Crystal  Space group  System  Theory  Remark  Result
FePt9Cu2  P4/mmm  neutral Pt vacancy (site 1 of 4), 48-atom cell  DFT (PBEsol)  not the ground state  density of states within about 0.4 eV of the Fermi level 0.901 states/eV per atom; spin polarisation near the Fermi level -10.41 %; largest spin moment on one atom 3.192 μB
KSb2Se4  P-1  neutral Sb vacancy (V_Sb) (3-fold site), 28-atom cell, from the pure elements  SevenNet-l3i5 (machine-learned potential)  doubtful: it relaxed to a cell whose proportions differ from the given one's by over 8%  formation energy 1.4 eV
Cu2P  Fm-3m  (111) face, 9.4 Å film  DFT (r2SCAN)  -  density of states within about 0.2 eV of the Fermi level 0.521 states/eV per atom
Fr2Tl3I5  C2/m  (010) surface, 7.6 Å film  DFT (PBEsol)  -  calculated smallest direct gap 2.538 eV